crystal & symmetry & system & functional & result \\
\hline
magnesium cyanamide & R3̄m & (0001) biaxial strain, ε_∥ = +2%, ε_⊥ = 0 & G0W0+BSE & E_b^exc of the direct-exciton ground state 1.314 eV; refractive index at λ = 589 nm from the Bethe–Salpeter equation 1.845 \\
SrCo2Sn2 & I4/mmm & - & DFT (PBEsol) & frequency of the lowest Γ-point optical mode (negative values denote imaginary frequencies) 82.45 cm-1 \\